DFT results

Crystal & System & Theory & Remark & Result \\
\hline
Hf(OEt)4 adsorbed on hydroxylated α-Al2O3(0001), with 15.3 bridging OH per nm² & coverage 0.73 per nm², intact & r2SCAN+rVV10 & - & net Bader charge of the adsorbate 0.01 e; vacuum level shift ΔE_vac due to adsorption -0.19 eV \\
atomic O adsorbed on bare CoSi2(111), ending in a Si-Co-Si trilayer & coverage 0.91 per nm² & r2SCAN+rVV10 & a bond of the surface opens & net Bader charge of the adsorbate -1.66 e; change in work function on adsorption (ΔΦ) -0.30 eV; magnitude of the net Hirshfeld spin moment on the adsorbate 0.00 Bohr magnetons \\
Ru/RuAl(100) (adatom, Al-terminated surface, preadsorbed CH3 at 5.6 nm⁻²) & 1.07 nm² cell & rev-vdW-DF2 & - & net Bader charge of the adsorbate -1.07 e; ΔΦ_ads -0.49 eV; ω_max of the adsorbate (harmonic) 237 cm-1 \\
HNEtMe adsorbed on bare TiN(100) & coverage 0.86 per nm², intact & r2SCAN+rVV10 & - & net Bader charge of the adsorbate -0.01 e; change in work function on adsorption (ΔΦ) -0.59 eV \\
CH3C(CH2)C(CH3)CH3 adsorbed on Ru/Si-terminated CsCl-type RuSi(110) & - & rev-vdW-DF2 & - & net Bader charge of the adsorbate -0.21 e; work function shift on adsorption at 1 adsorbate per 0.97 nm² -0.87 eV; ω_max of the adsorbate (harmonic) 3061 cm-1 \\
N2 adsorbed on amorphous SiO2 with 4.1 OH per nm² & coverage 0.69 per nm², intact & r2SCAN+rVV10 & one small patch, and a learned potential made the glass; the surface is metastable, as it has a lower form & net Bader charge of the adsorbate 0.01 e; vacuum level shift ΔE_vac due to adsorption 0.00 eV \\
EtCOOH adsorbed on W(110), with half a layer of O in threefold hollows (2×1) & coverage 0.88 per nm², intact & r2SCAN+rVV10 & - & net Bader charge of the adsorbate 0.02 e; change in work function on adsorption (ΔΦ) -1.04 eV \\
SiH4 adsorbed on hydroxylated monoclinic ZrO2(001), with 7.5 bridging OH per nm² & coverage 0.93 per nm², intact & r2SCAN+rVV10 & - & net Bader charge of the adsorbate 0.01 e; vacuum level shift ΔE_vac due to adsorption -0.08 eV \\
HNMe2 adsorbed on hydroxylated bixbyite In2O3(111), with 3.4 bridging OH per nm² & coverage 0.56 per nm², intact & r2SCAN+rVV10 & - & net Bader charge of the adsorbate 0.09 e; vacuum level shift ΔE_vac due to adsorption -0.25 eV \\
adsorbed F atom on Zn-precovered Ru(0001), Zn precoverage 13.8 × 10¹⁴ cm⁻² & 1.02 nm² cell & rev-vdW-DF2 & the surface itself rearranges & net Bader charge of the adsorbate -0.74 e; ΔΦ_ads 0.15 eV; ω_max of the adsorbate (harmonic) 319 cm-1 \\
CCCCC adsorbed on Si-terminated t-WSi2(112) & - & rev-vdW-DF2 & the surface itself rearranges & net Bader charge of the adsorbate -5.44 e; work function shift on adsorption at 1 adsorbate per 1.24 nm² -0.07 eV; ω_max of the adsorbate (harmonic) 1259 cm-1 \\
CHCC adsorbed on Mo(111) & - & rev-vdW-DF2 & - & net Bader charge of the adsorbate -1.74 e; work function shift on adsorption at 1 adsorbate per 1.2 nm² -0.07 eV; ω_max of the adsorbate (harmonic) 3047 cm-1 \\
atomic F adsorbed on Si0.5Ge0.5(100)-(2×1), with one H on each dimer atom & coverage 0.82 per nm² & r2SCAN+rVV10 & one random arrangement of the alloy; a bond of the surface opens & net Bader charge of the adsorbate -0.89 e; vacuum level shift ΔE_vac due to adsorption 0.08 eV; magnitude of the net Hirshfeld spin moment on the adsorbate 0.00 Bohr magnetons \\
adsorbed O2 on Ir(111) with preadsorbed CH2CHCH2 at 1.9 per nm² & 1.03 nm² cell & rev-vdW-DF2 & - & net Bader charge of the adsorbate -0.78 e; ΔΦ_ads 0.25 eV; ω_max of the adsorbate (harmonic) 646 cm-1 \\
Mo2N(001) slab (β phase, Mo/N termination) with Mo(NH)(PF3)4 adsorbed & - & rev-vdW-DF2 & some starts fell apart, so it may be short-lived & net Bader charge of the adsorbate -1.62 e; work function shift on adsorption at 1 adsorbate per 1.62 nm² 0.77 eV; ω_max of the adsorbate (harmonic) 3322 cm-1 \\
AlMe3 adsorbed on bare WC(0001), ending in W & coverage 1.14 per nm², intact & r2SCAN+rVV10 & at best metastable, as a reacted form is lower in r2SCAN+rVV10; some Bader basins are ill defined & net Bader charge of the adsorbate -0.19 e \\
NbH2 on Si-terminated NbSi2(10-12) & - & rev-vdW-DF2 & the surface itself rearranges & net Bader charge of the adsorbate -0.15 e; work function shift on adsorption at 1 adsorbate per 1.53 nm² -0.31 eV; ω_max of the adsorbate (harmonic) 1237 cm-1 \\
SiCl4 on the (101) face of fluorinated anatase TiO2 with 5.2 terminal F and 5.2 bridging F per nm² & coverage 0.86 per nm², intact & r2SCAN+rVV10 & - & net Bader charge of the adsorbate 0.03 e; vacuum level shift ΔE_vac due to adsorption -0.08 eV \\
Rh(acac)(cod) adsorbed on Rh(211) precovered with 11.2 H per nm² & 1.78 nm² cell, acac: acetylacetonate, cod: 1,5-cyclooctadiene & rev-vdW-DF2 & - & net Bader charge of the adsorbate -0.18 e; ΔΦ_ads -1.18 eV; ω_max of the adsorbate (harmonic) 3043 cm-1 \\
CH2NC adsorbed on Al/Rh-terminated RhAl(110) & - & rev-vdW-DF2 & - & net Bader charge of the adsorbate -0.53 e; work function shift on adsorption at 1 adsorbate per 1.01 nm² -0.27 eV; ω_max of the adsorbate (harmonic) 3017 cm-1 \\
AlHMe2 adsorbed on hydroxylated monoclinic HfO2(-111), with 2.3 terminal OH and 2.3 bridging OH per nm² & coverage 0.76 per nm², intact & r2SCAN+rVV10 & a bond of the surface opens & net Bader charge of the adsorbate 0.23 e; vacuum level shift ΔE_vac due to adsorption 0.17 eV \\
NO adsorbed on a bare AlN(10-10) slab & coverage 1.08 per nm², intact & r2SCAN+rVV10 & - & net Bader charge of the adsorbate -0.87 e; vacuum level shift ΔE_vac due to adsorption 0.82 eV; magnitude of the net Hirshfeld spin moment on the adsorbate 0.83 Bohr magnetons \\
SiClCH3 on Ni/Si-terminated NiSi(111) & - & rev-vdW-DF2 & - & net Bader charge of the adsorbate 0.00 e; work function shift on adsorption at 1 adsorbate per 1.16 nm² -0.17 eV; ω_max of the adsorbate (harmonic) 3033 cm-1 \\
CH3N(CH3)CH2C(CH2)O(ads) on Cu(111) & - & rev-vdW-DF2 & - & net Bader charge of the adsorbate -0.50 e; work function shift on adsorption at 1 adsorbate per 0.9 nm² -1.26 eV; ω_max of the adsorbate (harmonic) 3086 cm-1 \\
(benzene)(1,3-cyclohexadiene)ruthenium adsorbed on amorphous Si3N4 with 4.3 NH2 and 4.3 NH per nm² & coverage 0.86 per nm², intact & r2SCAN+rVV10 & one small patch, and a learned potential made the glass; the surface is metastable, as it has a lower form & net Bader charge of the adsorbate -0.01 e; vacuum level shift ΔE_vac due to adsorption -0.08 eV \\
NH2 adsorbed on bare θ-TaN(0001), ending in Ta & coverage 1.12 per nm², intact & r2SCAN+rVV10 & the program warned about an electronic state; the surface is metastable, as it has a lower form; at best metastable, as a reacted form is lower in r2SCAN+rVV10 & net Bader charge of the adsorbate -0.66 e; change in work function on adsorption (ΔΦ) -0.55 eV; magnitude of the net Hirshfeld spin moment on the adsorbate 0.00 Bohr magnetons \\
B2 adsorbed on Ni-terminated δ-Ni2Si(100) (axes b < a < c) & - & rev-vdW-DF2 & - & net Bader charge of the adsorbate -1.20 e; work function shift on adsorption at 1 adsorbate per 1.05 nm² 0.01 eV; ω_max of the adsorbate (harmonic) 1119 cm-1 \\
atomic N adsorbed on Al/Ni-terminated NiAl(110) & - & rev-vdW-DF2 & - & net Bader charge of the adsorbate -1.93 e; work function shift on adsorption at 1 adsorbate per 0.94 nm² -0.09 eV; ω_max of the adsorbate (harmonic) 602 cm-1 \\
AlF2 on Al-terminated Al3Ta(110) & - & rev-vdW-DF2 & - & net Bader charge of the adsorbate -0.43 e; work function shift on adsorption at 1 adsorbate per 1.4 nm² 0.37 eV; ω_max of the adsorbate (harmonic) 792 cm-1 \\
HNMe2 adsorbed on Ge(100)-(2×1), with one H on each dimer atom & coverage 0.78 per nm², intact & r2SCAN+rVV10 & - & net Bader charge of the adsorbate 0.00 e; vacuum level shift ΔE_vac due to adsorption -0.28 eV \\
AlCl3-adsorbed slab of hydroxylated tetragonal SrTiO3(001), SrO-ended, with 3.3/nm² OH bridging pairs of Sr and 3.3/nm² lattice OH & coverage 0.83 per nm², intact & r2SCAN+rVV10 & the real surface's reconstruction is left out; the surface is metastable, as it has a lower form & net Bader charge of the adsorbate -0.01 e; vacuum level shift ΔE_vac due to adsorption 1.36 eV \\
Mo(cyclo[CCHCHCHCH])Cp adsorbed on Si-terminated hexagonal MoSi2(10-11) & - & rev-vdW-DF2 & - & net Bader charge of the adsorbate -0.64 e; work function shift on adsorption at 1 adsorbate per 1.78 nm² -0.76 eV; ω_max of the adsorbate (harmonic) 3156 cm-1 \\